Simulation summary

ordered Zr0.5Ti0.5GeSe (P4mm, No. 99) / DFT (PBEsol) / bulk modulus: 119 GPa
YGaF6 (Fm-3m, No. 225) / HSE06 hybrid DFT / bulk modulus: 95 GPa